* alpha-B2O3 (space group P3121): r²SCAN+rVV10 (remark: without LO-TO splitting) top zone-centre optical mode 1472 cm-1
* Ca3(BO3)2 (space group R-3c): DFT (r2SCAN) (remark: without LO-TO splitting) top zone-centre optical mode 1275 cm-1
* FeRuB2O6 (space group R-3): PBEsol+U (remark: without LO-TO splitting) top zone-centre optical mode 1204 cm-1
* β-cristobalite aluminum orthophosphate: DFT (r2SCAN) (remark: without LO-TO splitting) top zone-centre optical mode 1196 cm-1